Relaxed structures from a DFT study of interstitial Zr at the 30° Shockley partial in Si (Fd-3m)

They can include metastable forms and reference structures, such as a clean host or a free molecule. Learned potentials proposed many of the starting structures, and made any amorphous part.

The defect in the dipole's cell (Si576Zr), relaxed in r2SCAN:
577
Lattice="20.5541 -18.8822 0.9265 19.5229 18.8822 -0.7957 0 0 15.3992" pbc="T T T"
Si 11.991 9.025 -0.321
Si 27.568 9.821 -0.263
Si 16.5 5.889 -0.154
Si 25.386 6.666 -0.172
Si 25.364 9.016 -0.183
Si 14.23 9.811 -0.213
Si 14.253 12.182 -0.204
Si 16.551 3.533 -0.085
Si 23.228 3.528 -0.066
Si 23.175 5.881 -0.122
Si 18.726 6.668 -0.123
Si 18.706 9.025 -0.141
Si 20.931 9.806 -0.135
Si 20.939 12.163 -0.107
Si 23.159 12.947 -0.131
Si 16.497 12.961 -0.124
Si 23.194 15.304 -0.066
Si 21.02 2.741 -0.043
Si 16.574 15.323 -0.045
Si 18.814 16.11 -0.014
Si 12.38 -0.41 0.141
Si 18.915 -0.396 0.083
Si 14.552 0.39 0.069
Si 21.12 0.387 0.066
Si 12.42 -2.777 0.267
Si 25.733 -2.743 0.272
Si 28.073 -6.683 0.405
Si 10.286 -6.034 0.437
Si 10.282 -3.726 0.437
Si 30.315 -5.904 0.508
Si 30.229 -3.552 0.481
Si 8.048 -6.729 0.556
Si 5.878 -2.775 0.672
Si 32.587 -2.698 0.776
Si 5.954 -0.394 0.849
Si 3.791 0.409 0.94
Si 39.56 -0.404 1.067
Si 37.374 0.413 1.115
Si 4.066 2.763 1.163
Si 6.334 3.527 1.244
Si 32.813 -0.326 1.265
Si 6.376 5.891 1.319
Si 33.11 3.657 1.469
Si 33.129 5.983 1.499
Si 8.625 6.641 1.519
Si 28.703 6.711 1.61
Si 28.689 9.05 1.633
Si 10.874 9.821 1.583
Si 9.187 -0.624 1.717
Si 10.951 2.693 1.681
Si 30.909 2.884 1.659
Si 13.137 5.878 1.679
Si 26.507 5.892 1.743
Si 15.356 9.032 1.726
Si 13.175 3.515 1.762
Si 26.551 3.538 1.796
Si 19.844 5.881 1.811
Si 15.367 6.669 1.755
Si 22.062 6.663 1.803
Si 22.039 9.016 1.787
Si 17.588 9.812 1.779
Si 24.255 9.796 1.752
Si 24.254 12.145 1.775
Si 17.604 12.173 1.803
Si 19.836 12.953 1.826
Si 17.681 2.744 1.863
Si 24.35 2.743 1.861
Si 19.898 3.527 1.871
Si 19.895 15.31 1.901
Si 22.119 16.106 1.886
Si 15.597 -0.398 2.043
Si 22.255 -0.399 1.993
Si 28.825 -0.38 1.963
Si 11.247 0.367 2.038
Si 17.802 0.392 2.006
Si 24.455 0.389 1.965
Si 17.978 -16.1 2.101
Si 20.201 -15.311 2.083
Si 20.167 -3.533 2.117
Si 15.721 -2.752 2.129
Si 22.381 -2.751 2.125
Si 20.245 -12.953 2.153
Si 22.473 -12.175 2.17
Si 15.825 -12.142 2.21
Si 15.821 -9.797 2.234
Si 22.486 -9.815 2.199
Si 18.038 -9.017 2.195
Si 24.718 -9.041 2.245
Si 18.012 -6.667 2.182
Si 24.705 -6.679 2.224
Si 13.567 -5.903 2.244
Si 20.228 -5.886 2.172
Si 13.524 -3.551 2.193
Si 26.892 -3.531 2.226
Si 26.937 -5.895 2.303
Si 9.169 -2.884 2.329
Si 29.113 -2.705 2.328
Si 30.883 0.626 2.276
Si 29.196 -9.861 2.403
Si 11.386 -9.063 2.352
Si 11.372 -6.725 2.373
Si 31.449 -6.683 2.469
Si 6.942 -5.959 2.501
Si 6.961 -3.62 2.546
Si 33.69 -5.904 2.634
Si 33.731 -3.532 2.695
Si 7.259 0.364 2.697
Si 36.007 -2.759 2.797
Si 2.723 -0.407 2.859
Si 0.535 0.403 2.909
Si 36.283 -0.404 3.022
Si 34.122 0.414 3.123
Si 7.479 2.704 3.151
Si 34.206 2.791 3.323
Si 32.022 6.738 3.44
Si 9.749 3.43 3.537
Si 9.753 5.821 3.478
Si 11.993 9.02 3.533
Si 29.793 3.721 3.552
Si 29.787 6.029 3.551
Si 11.99 6.642 3.579
Si 14.228 9.816 3.637
Si 27.582 9.807 3.586
Si 14.319 2.736 3.729
Si 27.656 2.766 3.724
Si 16.496 5.882 3.695
Si 23.183 5.882 3.726
Si 18.722 6.666 3.727
Si 25.395 6.671 3.676
Si 18.706 9.024 3.707
Si 25.369 9.021 3.667
Si 20.931 9.806 3.715
Si 14.249 12.189 3.653
Si 20.945 12.163 3.739
Si 23.168 12.948 3.716
Si 16.492 12.958 3.73
Si 21.027 2.744 3.806
Si 16.545 3.525 3.767
Si 23.236 3.529 3.782
Si 16.539 15.319 3.803
Si 23.22 15.306 3.78
Si 18.784 16.109 3.831
Si 18.949 -0.393 3.927
Si 25.522 -0.4 3.927
Si 21.151 0.391 3.913
Si 27.696 0.398 3.86
Si 21.284 -16.111 3.998
Si 16.891 -15.298 4.047
Si 23.524 -15.32 4.023
Si 19.047 -2.746 4.03
Si 12.227 -0.428 4.049
Si 14.44 0.387 3.951
Si 23.578 -12.961 4.097
Si 16.921 -12.944 4.114
Si 19.141 -12.164 4.087
Si 19.145 -9.808 4.116
Si 21.368 -9.03 4.12
Si 21.346 -6.674 4.105
Si 16.899 -5.887 4.108
Si 23.571 -5.898 4.133
Si 16.841 -3.535 4.055
Si 23.513 -3.542 4.068
Si 12.413 -2.774 4.124
Si 25.731 -2.748 4.109
Si 25.819 -12.188 4.162
Si 25.842 -9.821 4.184
Si 14.711 -9.021 4.169
Si 14.689 -6.673 4.159
Si 12.504 -9.818 4.255
Si 28.082 -9.044 4.3
Si 28.088 -6.665 4.253
Si 10.242 -5.913 4.295
Si 30.326 -5.846 4.348
Si 10.223 -3.553 4.301
Si 30.336 -3.456 4.297
Si 8.045 -6.728 4.408
Si 5.922 -2.794 4.515
Si 32.62 -2.721 4.623
Si 6.137 -0.432 4.636
Si 3.931 0.391 4.742
Si 30.93 0.616 4.732
Si 39.495 -0.404 4.948
Si 32.986 -0.395 5.013
Si 37.303 0.403 5.008
Si 4.088 2.755 5.002
Si 6.35 3.518 5.077
Si 6.386 5.886 5.16
Si 33.135 3.624 5.268
Si 33.139 5.961 5.333
Si 30.935 2.87 5.382
Si 8.632 6.643 5.363
Si 10.873 9.838 5.427
Si 10.923 2.678 5.546
Si 13.128 5.864 5.534
Si 28.696 6.724 5.514
Si 28.686 9.06 5.51
Si 13.16 3.498 5.617
Si 26.545 3.543 5.649
Si 26.501 5.897 5.601
Si 15.362 6.657 5.602
Si 15.357 9.019 5.57
Si 22.038 9.016 5.637
Si 17.588 9.805 5.627
Si 24.254 9.794 5.603
Si 24.249 12.143 5.631
Si 28.987 -0.36 5.713
Si 17.686 2.747 5.711
Si 24.347 2.745 5.717
Si 19.903 3.529 5.72
Si 19.846 5.883 5.659
Si 22.064 6.663 5.65
Si 17.609 12.166 5.651
Si 19.84 12.952 5.671
Si 19.894 15.31 5.735
Si 22.123 16.106 5.72
Si 17.827 0.395 5.832
Si 24.446 0.392 5.848
Si 20.187 -15.315 5.935
Si 15.631 -0.398 5.851
Si 22.248 -0.4 5.864
Si 17.959 -16.11 5.954
Si 20.237 -12.957 6.005
Si 22.467 -12.172 6.021
Si 22.485 -9.813 6.048
Si 18.037 -9.02 6.046
Si 18.01 -6.669 6.035
Si 20.226 -5.888 6.023
Si 13.529 -3.552 6.043
Si 20.165 -3.534 5.966
Si 15.725 -2.751 5.972
Si 22.379 -2.754 5.972
Si 11.089 0.348 5.989
Si 15.827 -12.147 6.053
Si 15.821 -9.799 6.083
Si 24.718 -9.035 6.096
Si 24.71 -6.672 6.072
Si 13.572 -5.904 6.088
Si 26.944 -5.883 6.147
Si 26.905 -3.515 6.062
Si 29.141 -2.695 6.14
Si 11.383 -9.057 6.182
Si 11.375 -6.723 6.178
Si 29.2 -9.857 6.251
Si 31.441 -6.661 6.315
Si 9.143 -2.874 6.308
Si 6.936 -5.963 6.357
Si 6.944 -3.625 6.427
Si 33.687 -5.901 6.5
Si 33.731 -3.53 6.558
Si 35.995 -2.762 6.667
Si 2.784 -0.406 6.651
Si 0.593 0.4 6.712
Si 7.092 0.392 6.651
Si 36.167 -0.398 6.92
Si 9.142 -0.622 6.963
Si 33.964 0.425 7.022
Si 7.449 2.722 7.022
Si 34.166 2.788 7.173
Si 9.745 5.826 7.331
Si 32.03 6.724 7.279
Si 9.733 3.439 7.393
Si 29.854 3.548 7.387
Si 29.832 5.908 7.392
Si 11.983 6.645 7.427
Si 11.989 9.024 7.378
Si 27.568 9.822 7.441
Si 16.501 5.889 7.545
Si 25.387 6.667 7.532
Si 25.363 9.016 7.52
Si 14.233 9.794 7.482
Si 14.261 12.156 7.49
Si 14.332 2.736 7.576
Si 27.666 2.762 7.568
Si 16.552 3.533 7.615
Si 23.233 3.53 7.636
Si 23.176 5.882 7.579
Si 18.726 6.67 7.577
Si 18.706 9.027 7.559
Si 20.93 9.807 7.565
Si 20.937 12.164 7.592
Si 16.499 12.95 7.577
Si 23.158 12.947 7.568
Si 16.566 15.31 7.646
Si 23.192 15.304 7.633
Si 25.641 -0.396 7.746
Si 27.857 0.414 7.658
Si 21.024 2.742 7.658
Si 18.807 16.107 7.676
Si 21.295 -16.114 7.837
Si 12.378 -0.41 7.843
Si 18.92 -0.394 7.788
Si 14.55 0.39 7.771
Si 21.129 0.388 7.773
Si 16.867 -15.312 7.898
Si 23.534 -15.324 7.861
Si 23.582 -12.964 7.939
Si 19.132 -12.17 7.938
Si 16.834 -3.534 7.905
Si 23.517 -3.537 7.909
Si 19.041 -2.748 7.879
Si 25.739 -2.749 7.945
Si 16.91 -12.954 7.965
Si 25.824 -12.195 8.005
Si 19.143 -9.813 7.965
Si 25.842 -9.827 8.03
Si 14.706 -9.027 8.018
Si 21.367 -9.031 7.97
Si 14.68 -6.678 8.011
Si 21.349 -6.674 7.953
Si 16.89 -5.887 7.959
Si 23.575 -5.894 7.98
Si 12.419 -2.776 7.968
Si 12.492 -9.812 8.1
Si 28.081 -9.045 8.147
Si 28.081 -6.665 8.101
Si 10.285 -6.031 8.14
Si 10.282 -3.724 8.14
Si 30.306 -3.453 8.141
Si 30.317 -5.844 8.203
Si 8.047 -6.728 8.259
Si 5.876 -2.775 8.371
Si 32.581 -2.719 8.467
Si 5.951 -0.394 8.548
Si 3.787 0.408 8.639
Si 39.568 -0.408 8.757
Si 37.385 0.404 8.799
Si 4.065 2.762 8.862
Si 6.333 3.527 8.943
Si 32.843 -0.388 8.95
Si 6.375 5.891 9.018
Si 33.121 3.616 9.139
Si 33.136 5.954 9.183
Si 8.624 6.643 9.217
Si 28.707 6.712 9.319
Si 28.69 9.051 9.338
Si 10.87 9.835 9.275
Si 9.185 -0.624 9.418
Si 10.95 2.693 9.381
Si 30.917 2.87 9.352
Si 13.136 5.878 9.378
Si 26.512 5.891 9.446
Si 15.357 9.028 9.428
Si 13.174 3.516 9.462
Si 26.562 3.537 9.503
Si 19.844 5.882 9.511
Si 15.368 6.667 9.454
Si 22.062 6.664 9.503
Si 22.038 9.017 9.488
Si 17.588 9.812 9.481
Si 24.254 9.797 9.453
Si 24.253 12.146 9.476
Si 17.603 12.172 9.51
Si 19.835 12.954 9.527
Si 17.681 2.746 9.563
Si 24.36 2.746 9.561
Si 19.899 3.528 9.571
Si 19.887 15.312 9.598
Si 22.113 16.106 9.582
Si 15.597 -0.398 9.743
Si 22.29 -0.397 9.691
Si 28.855 -0.391 9.661
Si 11.245 0.368 9.739
Si 17.802 0.393 9.706
Si 24.504 0.394 9.662
Si 17.975 -16.109 9.791
Si 20.198 -15.315 9.776
Si 20.168 -3.532 9.811
Si 15.722 -2.751 9.83
Si 22.383 -2.752 9.813
Si 20.241 -12.958 9.85
Si 15.824 -12.15 9.906
Si 22.47 -12.178 9.867
Si 15.821 -9.802 9.931
Si 22.483 -9.819 9.896
Si 18.037 -9.021 9.893
Si 24.715 -9.044 9.943
Si 18.013 -6.669 9.88
Si 24.701 -6.682 9.92
Si 13.568 -5.902 9.945
Si 20.23 -5.887 9.87
Si 13.524 -3.55 9.894
Si 26.878 -3.537 9.902
Si 30.928 0.603 9.929
Si 26.93 -5.9 9.999
Si 9.167 -2.882 10.03
Si 29.093 -2.725 9.995
Si 29.195 -9.858 10.101
Si 11.387 -9.061 10.053
Si 11.373 -6.724 10.074
Si 31.434 -6.665 10.168
Si 6.941 -5.958 10.202
Si 6.959 -3.619 10.247
Si 33.7 -5.947 10.33
Si 33.784 -3.595 10.304
Si 7.255 0.364 10.397
Si 36.032 -2.769 10.509
Si 2.718 -0.407 10.559
Si 0.528 0.4 10.609
Si 36.33 -0.414 10.719
Si 34.18 0.406 10.762
Si 7.477 2.704 10.851
Si 34.219 2.785 11.01
Si 32.034 6.721 11.13
Si 9.747 3.431 11.236
Si 9.752 5.822 11.176
Si 11.99 9.024 11.227
Si 29.815 3.7 11.259
Si 29.8 6.012 11.252
Si 11.987 6.645 11.276
Si 14.229 9.81 11.34
Si 27.582 9.808 11.288
Si 14.319 2.736 11.428
Si 27.673 2.76 11.431
Si 16.495 5.884 11.397
Si 23.184 5.881 11.426
Si 18.721 6.666 11.427
Si 25.397 6.669 11.377
Si 18.705 9.024 11.408
Si 25.369 9.02 11.367
Si 20.93 9.807 11.415
Si 14.251 12.18 11.36
Si 20.944 12.165 11.441
Si 23.167 12.95 11.416
Si 16.491 12.96 11.439
Si 21.03 2.743 11.504
Si 16.544 3.527 11.467
Si 23.239 3.528 11.481
Si 16.547 15.322 11.523
Si 23.215 15.308 11.479
Si 18.789 16.11 11.537
Si 18.956 -0.393 11.621
Si 25.569 -0.389 11.639
Si 14.439 0.387 11.65
Si 21.162 0.39 11.603
Si 27.77 0.392 11.584
Si 21.277 -16.114 11.696
Si 16.899 -15.299 11.739
Si 23.518 -15.325 11.721
Si 19.052 -2.747 11.728
Si 12.226 -0.428 11.748
Si 23.571 -12.968 11.795
Si 16.923 -12.945 11.812
Si 19.142 -12.164 11.785
Si 19.145 -9.809 11.815
Si 21.368 -9.03 11.818
Si 21.347 -6.674 11.804
Si 16.901 -5.888 11.806
Si 23.572 -5.898 11.83
Si 16.845 -3.536 11.754
Si 23.503 -3.541 11.758
Si 12.412 -2.773 11.824
Si 25.715 -2.74 11.777
Si 25.811 -12.199 11.861
Si 12.509 -9.83 11.948
Si 25.831 -9.836 11.882
Si 14.713 -9.024 11.866
Si 14.691 -6.675 11.857
Si 28.068 -6.692 11.948
Si 30.286 -3.509 11.941
Si 28.066 -9.063 11.998
Si 10.242 -5.913 11.995
Si 10.222 -3.553 12.001
Si 8.045 -6.728 12.109
Si 30.291 -5.873 12.06
Si 32.675 -2.884 12.189
Si 5.917 -2.793 12.214
Si 6.133 -0.431 12.336
Si 3.926 0.391 12.444
Si 30.993 0.585 12.36
Si 39.496 -0.403 12.656
Si 37.307 0.414 12.72
Si 4.084 2.754 12.702
Si 33.181 -0.241 12.754
Si 6.347 3.517 12.777
Si 6.383 5.884 12.86
Si 33.153 3.616 12.973
Si 33.148 5.955 13.029
Si 30.962 2.828 13.085
Si 8.63 6.641 13.063
Si 10.872 9.832 13.125
Si 10.923 2.68 13.245
Si 13.127 5.867 13.232
Si 28.702 6.714 13.21
Si 28.69 9.052 13.207
Si 13.159 3.5 13.316
Si 26.548 3.538 13.348
Si 26.505 5.892 13.3
Si 15.361 6.66 13.305
Si 22.063 6.663 13.348
Si 15.354 9.023 13.276
Si 22.038 9.015 13.336
Si 17.587 9.807 13.329
Si 24.253 9.795 13.301
Si 24.249 12.143 13.329
Si 17.686 2.746 13.409
Si 24.347 2.745 13.417
Si 19.902 3.528 13.417
Si 19.846 5.882 13.358
Si 17.609 12.167 13.355
Si 19.84 12.953 13.373
Si 19.897 15.311 13.441
Si 22.124 16.107 13.423
Si 15.632 -0.399 13.547
Si 29.031 -0.349 13.497
Si 17.828 0.394 13.526
Si 24.446 0.392 13.541
Si 20.188 -15.311 13.636
Si 22.249 -0.4 13.558
Si 17.96 -16.098 13.655
Si 20.238 -12.953 13.705
Si 22.467 -12.172 13.72
Si 22.483 -9.813 13.748
Si 18.04 -9.017 13.745
Si 18.012 -6.666 13.734
Si 20.229 -5.887 13.723
Si 13.531 -3.554 13.742
Si 20.171 -3.533 13.667
Si 26.821 -3.529 13.75
Si 15.727 -2.752 13.67
Si 22.386 -2.752 13.673
Si 11.09 0.348 13.688
Si 15.832 -12.144 13.752
Si 15.825 -9.798 13.781
Si 24.716 -9.04 13.795
Si 24.704 -6.677 13.773
Si 13.573 -5.906 13.786
Si 26.94 -5.898 13.847
Si 29.056 -2.851 13.845
Si 29.196 -9.86 13.949
Si 11.387 -9.066 13.876
Si 11.377 -6.729 13.874
Zr 31.405 -1.685 13.927
Si 31.441 -6.674 14.008
Si 9.142 -2.874 14.007
Si 6.935 -5.961 14.056
Si 6.942 -3.624 14.125
Si 33.68 -5.897 14.195
Si 33.786 -3.537 14.228
Si 36.008 -2.736 14.388
Si 2.781 -0.405 14.355
Si 0.59 0.402 14.42
Si 7.092 0.392 14.351
Si 36.159 -0.37 14.635
Si 9.142 -0.621 14.661
Si 7.449 2.722 14.721
Si 33.998 0.576 14.781
Si 34.204 2.9 14.921
Si 9.745 5.827 15.031
Si 32.03 6.717 14.975
Si 9.733 3.44 15.093
Si 29.854 3.524 15.079
Si 29.835 5.891 15.088
Si 11.984 6.646 15.127
Si 14.332 2.736 15.274
Si 27.66 2.75 15.267
Si 27.797 0.401 15.378
Si 21.292 -16.112 15.54
Si 25.593 -0.397 15.461
Si 16.903 -15.264 15.607
Si 23.531 -15.325 15.562
Si 23.579 -12.966 15.64
Si 19.148 -12.149 15.639
Si 16.836 -3.535 15.605
Si 23.514 -3.537 15.622
Si 19.044 -2.749 15.58
Si 16.931 -12.92 15.667
Si 25.82 -12.201 15.705
Si 19.152 -9.798 15.667
Si 25.836 -9.834 15.73
Si 14.705 -9.03 15.717
Si 21.373 -9.023 15.671
Si 14.679 -6.68 15.71
Si 21.352 -6.668 15.654
Si 16.89 -5.888 15.658
Si 23.577 -5.893 15.683
Si 12.491 -9.818 15.797
Si 28.073 -9.06 15.849
